Computed values

At the r2SCAN ΔSCF on r2SCAN+rVV10 geometries level, a C atom (bonded to H, 2 C and N; one of 2 alike) of intact adsorbed SiH3(NiPr2) on clean α-Al2O3(0001) surface (adsorbed at a surface density of 0.73 × 10¹⁴ per cm²) (remark: not checked against measurements; at best metastable, as a reacted form is lower) shows a core-level C 1s binding-energy shift (relative to C bonded to H, N and 2 C in gaseous SiH3(NiPr2)) of -0.16 eV.